DFT results

Within HSE06 + transition-state theory with r²SCAN prefactors, missing oxygen atom in amorphous In-Ga-Zn oxide with In, Ga and Zn in the atomic ratio 1:2:1 (171-atom sample no. 6) (remark: a learned potential made the glass; not checked against measurements) is found to have an activation energy of the defect's diffusivity at charge +2, 100 to 400 °C of 1.31 eV and a log10 of the pre-exponential factor of the diffusion coefficient in cm²/s, q = +2, from 100 to 400 °C of -1.5.